| formula | symmetry | system | theory | remark | substitution energy [eV] |
|---|---|---|---|---|---|
| Ca4PdN2 | Cmcm, orthorhombic | Ba substituting for Ca (BaCa) (4-fold site), 1 in 16 | r2SCAN+SOC | doubtful: it includes the strain energy of another functional's geometry | 0.70 |